With GGA-PBEsol, we obtain for Y3Te2S2 (C2/m) a formation energy from the elements of -1.8 eV per atom.
Calculations on InMnAgTe3 (#8) (parallel magnetic moments) with TASK yield a maximum atom-resolved spin moment of 4.409 μB.
Calculations on Ni3Pt5Fe2 (#12) (+2% axial strain along [010] at fixed cross-section) with GGA-PBEsol yield a mean distance to the closest neighbouring atom of 2.618 Å, a shortest Ni–X distance (X in the first shell) of 2.609 Å and a first-shell Ni bond distance (max.) of 2.777 Å.
Calculations on In3Ga4P5As2 (#160) (-3% equibiaxial strain in (0001)) with GGA-PBEsol yield a total energy per atom referenced to zero strain of 21.07 meV/atom and an average in-plane stress (tensile positive) of -5.010 GPa.